According to r2SCAN with HSE06 band edges, interstitial Ta in zinc-blende AlAs (F-43m) (in the growth that favours it most, with chemical potentials relative to the elements of -0.38 eV for Ta) (remark: a lower state may be missing; not checked against measurements) has a formation energy with Fermi level at valence band top (charge +2) of 1.83 eV, a formation energy with Fermi level at valence band top (charge +1) of 2.96 eV, a formation energy with Fermi level at valence band top (charge 0) of 4.56 eV, a formation energy with Fermi level at valence band top (charge -1) of 6.65 eV and a formation energy with Fermi level in mid gap of 3.92 eV.